First-principles data

Task: estimate the HSE06 on r²SCAN geometries result for an O atom (bonded to 3 In and 1 Zn; 2.42 Å from the defect) at an O vacancy with one H 4.4 Å away (charge -1; as H on metal; the missing O was bonded to 2 In and 2 Zn; the metals nearest to the vacant site are In at 1.8 Å, In at 2.0 Å, Zn at 2.2 Å, Zn at 3.2 Å and In at 3.5 Å) in a-InZnO (In:Zn = 2:1) (remark: such values missed their lab check; a learned potential made the glass; the structure isn't a minimum in HSE06; it may ionize in a larger cell; metals trap two of the electrons, and in HSE06 such forms are almost never as stable as charge +1).
Answer: quadrupole coupling C_Q of ¹⁷O 4.06 MHz

Task: estimate the r²SCAN with a full core hole result for an O atom (neighbours Ga at 1.86 Å (which has 5 O), Ga at 1.86 Å (3 O), Ga at 2.16 Å (5 O); 3.13 Å from the defect) at an O vacancy (charge 0; the missing O was bonded to 1 In and 2 Ga; nearest metals Ga at 1.4 Å, Ga at 1.5 Å, In at 2.3 Å, In at 3.3 Å and In at 3.7 Å) in a-InGaZnO₄ (cooling rate 270 K/ps) (remark: such values missed their lab check; a learned potential made the glass; includes a lasting rearrangement of the glass).
Answer: shift of the onset of the O K-edge absorption (relative to the same atom without the defect) 0.01 eV and shift of the centroid of the O K-edge absorption (relative to the same atom without the defect) 0.06 eV

Task: estimate the DFT (r2SCAN) result for SiC (F4̄3m) (under uniaxial compression along [110], all other stress components relaxed).
Answer: Young's modulus (at small strain) 492 GPa

Task: estimate the PBEsol ΔSCF on r²SCAN+rVV10 geometries result for a Cl atom (bonded to Al; Cl-Al 2.18 Å) of intact adsorbed Al2Cl6 on bare Cu(111) slab (adsorbed at a surface density of 1.14 × 10¹⁴ per cm²) (remark: not checked against measurements; partly dissociated, with a bond stretched by over 18%; at best metastable, as a reacted form is lower).
Answer: core-level Cl 2p3/2 binding-energy shift (relative to Cl bonded to Al in gaseous Al2Cl6, after adding the adsorbate-free surface's work function) -2.81 eV

Q: What does PBE0-D3(BJ)//ωB97X-D3(BJ) give for the encounter complex for gas-phase conversion of SiBr₂(CH₃)₂ and Al(CH₃)₃ into SiBr(CH₃)₃ and Al(CH₃)₂Br by ligand exchange (singlet state) (remark: not checked against measurements)?
A: The enthalpy at 298 K relative to the separated reactants is -33.4 kJ/mol.

Task: estimate the DFT (r2SCAN) result for interstitial Zn (Znᵢ) in ZB InAs (defect charge of +2) (remark: the host's gap nearly or wholly closes in this functional).
Answer: stretching force constant between Zn and As (the 4 nearest As) 1.6 eV/Å², stretching force constant between Zn and In (the 3 nearest In) 1.2 eV/Å² and stretching force constant between Zn and In (the 4th to 6th nearest In) 1.2 eV/Å²

Q: What does r²SCAN+rVV10 give for the band of the O-H stretch of OH bonded to three Zn (3 modes per cell) at the reacting site before the step O-H* + HfCl4 → O-HfCl3* + HCl on hydroxylated wurtzite ZnO(0001), with 5.6 bridging OH per nm² (1.1 nm² cell) (remark: not checked against measurements; the slab has an unscreened polarization field)?
A: The infrared intensity (per cell, field normal to the surface) is 5.3 km/mol.

Q: What does BEEF-vdW on rescaled rev-vdW-DF2 geometries give for Sn-for-Si substitution at one site in the top plane of the Si-terminated C49-TiSi₂(021) surface (a < c < b setting) (remark: the same calculation in rev-vdW-DF2 missed its lab check on pure metals; the real surface would probably be partly covered by its own adatoms)?
A: The substitution energy (Sn taken from solid α-Sn, Si returned to solid Si) is -0.30 eV and the segregation energy (from the like site 5.4 Å deep, negative if this site is favored) is -2.02 eV.

Q: What does DFT-PBEsol give for the band of the Si-Si stretch of SiH bonded to two Cl and Si (mixed with the motion of the slab's own bonds; symmetric Si-Cl stretch of Cl bonded to Si; one mode per cell) at the reacting site after the step SiHCl3(g) → SiHCl2* + Cl* (at two neighbouring top atoms (bare Si and bare Si)) on otherwise H-passivated (111) surface of Si (A_cell = 1.2 nm²) (remark: the product may have lower forms; less sure, as it couples to atoms that were held)?
A: The harmonic wavenumber is 418 cm-1.

Task: estimate the transition-state theory with Eckart tunneling on PW6B95-D3(BJ)//ωB97X-D3(BJ) result for the gas-phase protolysis ZrF4 + CH3CH(CH3)OH → Zr(CH3CH(CH3)O)F3 + HF (remark: the same calculation in ωB97M-V missed its lab check on rates; overstated, as the saddle lies below the reactants).
Answer: log10 of the rate constant in cm³ molecule⁻¹ s⁻¹ (100 °C, high-pressure limit) -14.4, log10 of the rate constant in cm³ molecule⁻¹ s⁻¹ (200 °C, high-pressure limit) -14.6, log10 of the rate constant in cm³ molecule⁻¹ s⁻¹ (300 °C, high-pressure limit) -14.7 and log10 of the rate constant in cm³ molecule⁻¹ s⁻¹ (400 °C, high-pressure limit) -14.7

Task: estimate the collision-limit rate theory on ωB97M-V//ωB97X-D3(BJ) result for the gas-phase protolysis ScCp2Cl + CH3OH → Sc(CH3O)Cp2 + HCl (remark: this method missed its lab check on rates; no saddle was found, and the real rate may be far lower).
Answer: log10 of an upper bound on the rate constant in cm³ molecule⁻¹ s⁻¹ (100 °C, high-pressure limit) -17.9, log10 of an upper bound on the rate constant in cm³ molecule⁻¹ s⁻¹ (200 °C, high-pressure limit) -16.3, log10 of an upper bound on the rate constant in cm³ molecule⁻¹ s⁻¹ (300 °C, high-pressure limit) -15.3 and log10 of an upper bound on the rate constant in cm³ molecule⁻¹ s⁻¹ (400 °C, high-pressure limit) -14.6

Q: What does harmonic transition-state theory on optB88-vdW//rev-vdW-DF2 give for F loss from HfF₃* to give HfF₂* and F* on the Si-terminated (210) facet of HfSi (axis convention b < c < a) (remark: the same calculation in rev-vdW-DF2 missed its lab check on barriers)?
A: The log10 of the forward rate constant in s⁻¹ (200 °C) is 0.6, the log10 of the forward rate constant in s⁻¹ (300 °C) is 2.7, the log10 of the forward rate constant in s⁻¹ (400 °C) is 4.2 and the log10 of the backward rate constant in s⁻¹ (300 °C, per site at unit coverages) is 9.1.